Computed values

Formula  Space group  System  Theory  Remark  Result
(Sc, P) co-doped rutile TiO2 with 1 Sc and 1 P on Ti sites in 16 formula units  -  most stable configuration found, relaxed to zero stress, Fmm2, undistorted rutile axes a ≤ b, single-domain at 0 K, fixed strain  r²SCAN+rVV10 with PBEsol's Born charges and ε∞  this method missed its lab check; functionals disagree on whether it's polar; the cell is polar, so this may be a frozen ferroelectric's response; undoped rutile TiO2 comes out much too soft  relative permittivity εr in the c direction from the D–E chord between ±1 MV/cm 228; induced polarization along c at 1 MV/cm 20.14 μC/cm2; dielectric energy density at an applied field of 1 MV/cm in the c direction 7.96 J/cm³
Ga-Zn-O in the amorphous phase (Ga:Zn at. ratio 1:5)  -  Zn atom (bonded to 4 O; 3.77 Å from the defect) at interstitial H (charge -1; as a hydroxyl; nearest metals Zn at 2.3 Å, Zn at 2.3 Å, Ga at 2.4 Å, Zn at 2.4 Å and Zn at 2.6 Å)  r²SCAN  such values missed their lab check; a learned potential made the glass; it may ionize in a larger cell; metals trap two of the electrons, and in HSE06 such forms are almost never as stable as charge +1; the sign means little, as η is near 1  ⁶⁷Zn quadrupole coupling constant (C_Q) -22.0 MHz; quadrupole asymmetry parameter η 0.95
amorphous-phase InGaZnO4  -  reaction In-O + H2S → In-SH + H-O of one molecule with one In-O bond, for a single typical 2.13 Å bond, target In 6-fold coordinated by O, leaving O attached to 1 Ga and 2 In at 98° and 136° to the bond  PBE0-D3(BJ) on r²SCAN+rVV10 geometries  the same calculation in r2SCAN+rVV10 missed its lab check on reaction energies; a learned potential made the glass; other bonds change too; the search is unsure in glasses with a metal; the molecule falls apart with no barrier  E(product) − E(empty glass) − E(free molecule) 1.41 eV
slab model of the orthorhombic Pca21 ZrO2 (001) surface (free-standing, 8 cation layers)  -  c as polar axis, F⁻ bound to the positive polar surface and F on O sites of the negative one, areal density 1 per 27 Å² each  r²SCAN on r²SCAN+rVV10 geometries  not checked against measurements; rough, as the bare film leaves this phase  surface charge-pair formation energy E_f with respect to the clean film (per pair, HF in, H2O out, favorable if negative) -1.287 eV
3C-CSi  F-43m  interstitial hydrogen atom complexed with a carbon antisite on the silicon site, 3C polytype, charge 0, spin 1/2, about C3v symmetry, nucleus: C with 4 Si at 1.88 to 1.89 Å, 4.37 Å from the atom with the most spin, mean of 3 alike  HSE  -  ¹³C isotropic hyperfine parameter a_iso 22.8 MHz; ¹³C anisotropic hyperfine parameter b (A∥ = a + 2b) 1.19 MHz; site spin magnetisation (Voronoi-cell integration) 0.014 electrons; s-projected spin magnetization within the atom's PAW sphere 0.003 electrons; integrated p spin density inside the atomic PAW sphere 0.006 electrons
rhombohedral BaO3Ti  -  nitrogen at the oxygen position  HSE  -  nearest-neighbour N–O distance, charge state +2 1.34 angstrom; nitrogen displacement from the lattice site in the +2 charge state 0.22 angstrom; nearest-neighbour N–Ti distance, charge state -1 1.84 angstrom; nitrogen displacement from the lattice site in the -1 charge state 0.06 angstrom
Ta2N  P-3m1  free-standing 1.17 nm thick (01-11) film, 15 atomic layers, both faces Ta-terminated and cut 0.18 Å above the next N layer  PBEsol on rescaled r²SCAN geometries  -  electronic density of states at the Fermi energy, N(EF) 0.579 states/(eV atom)
F on O's site in a stack of amorphous HfO2 between Ru(0001) electrodes  -  4.0 Å from the electrode's outer plane at interface 1, in the amorphous HfO2, at a site bonded to 3 Hf, 10.5×10¹³ per cm²  r²SCAN  one site in one model; the defect moves or rebonds away from this site  electrons donated by the defect to the electrode (Bader) 0.47; net atomic charge of F from Bader analysis -0.79 e; d_min of the F atom (bond to Hf) 2.050 angstrom
α-cristobalite SiO2(101) surface with 4.9 single silanol groups per nm²  -  band of the umbrella of CH3 bonded to Si (2 modes per cell) at the reacting site after the step O-H* + SiMe3(OEt) → O-SiMe2(OEt)* + CH4, 1.6 nm² per periodic cell  rev-vdW-DF2  not checked against measurements; the product may have lower forms  IR intensity per cell from the dynamic dipole normal to the surface 34 km/mol
cubic Au  Fm-3m  helium interstitial at the 60-degree dislocation with a 1/2⟨110⟩ Burgers vector, dislocation with b = 1/2⟨110⟩ lying along ⟨110⟩ in the (111) slip plane, defect–image distance 8.7 Å along the line  RPBE on PBEsol geometries  the same calculation in r2SCAN missed its lab check in other metals  segregation energy to the dislocation, sign chosen so that positive means attraction 1.05 eV
amorphous-phase SrTiO3  -  reaction Sr-O + H2 → Sr-H + H-O of one molecule with one Sr-O bond, at one 2.55 Å bond picked for a low transition state, with the attacked Sr bonded to 8 O, and the leaving O to 2 Ti and 2 Sr at angles of 99°, 118° and 155° to the bond, at the transition state  r²SCAN+rVV10  a learned potential made the glass; other bonds change too; reducing the cations instead may be far more favourable; the attacked bond doesn't fully break  Bader atomic charge Q of the attacked strontium centre 1.63 e; Bader charge on the leaving O atom -1.28 e; net Bader charge on the reacting molecule's attacking H -0.45 e; net Bader charge on the transferring H 0.35 e
gas-phase dissociative electron attachment e⁻ + FeCpMe(CO)2 → FeCp(CO)2⁻ + CH3  -  -  B2GP-PLYP-D3(BJ)//ωB97X-D3(BJ)  not checked against measurements; the double hybrid and the other functionals disagree  thermodynamic energy threshold E_thr at 0 K -0.64 eV
surface-hydroxylated α-Al2O3(0001) with bridge-bonded OH at an areal density of 15.3 nm⁻²  -  loss peak (mostly the O-H stretch of OH bonded to two Al; the higher in wavenumber of 2 such) in the infrared difference spectrum (after less before, reacting groups only, field normal to the surface, 20 cm-1 line width) of the step O-H* + Si(nPr)Cl3 → O-Si(nPr)Cl2* + HCl, 1.4 nm² per periodic cell  r²SCAN+rVV10  such values missed their lab check in r2SCAN+rVV10; the product may have lower forms  wave number (harmonic) 3865 1/cm
regular O atom (as a self-trapping site) near the interface of amorphous Al2O3 on amorphous InGaZn4O7  -  d = 1.8 Å from interface 1 into a-Al2O3, local coordination 2 × Al  HSE  one site in one model  total spin moment in charge state 0 0.00 μB
a-InGaZnO (In:Ga:Zn = 1:3:2)  -  H atom (neighbours Ga at 1.53 Å (which has 3 O); nearest O at 2.35 and 2.58 Å) at an O vacancy holding one H (charge -1; as H on metal; the missing O was bonded to 2 Ga and 1 Zn; nearest metals Ga at 1.6 Å, Zn at 1.7 Å, Ga at 1.9 Å, Ga at 2.9 Å and Zn at 3.4 Å)  LAK on r²SCAN geometries  such values missed their lab check, which had only other elements; a learned potential made the glass; it may ionize in a larger cell; metals trap two of the electrons, and in HSE06 such forms are almost never as stable as charge +1  ²H quadrupole coupling constant C_Q 0.084 MHz; quadrupole asymmetry parameter η 0.08
Ir(111), with a quarter layer of O in fcc hollows (2×2)  -  recoil ejection of O from the surface, 4.96 eV O recoil perpendicular to and away from the surface, outermost site, 3 O–Ir surface bonds, cell area 1.02 nm², 0 K, one run  r²SCAN molecular dynamics  -  kinetic energy of O along the surface normal at t = 7.31 fs 3.53 eV; kinetic energy of O along the surface normal at t = 17.17 fs 1.47 eV; kinetic energy of O along the surface normal at t = 32.47 fs 0.69 eV; kinetic energy of O along the surface normal at t = 50.47 fs 0.43 eV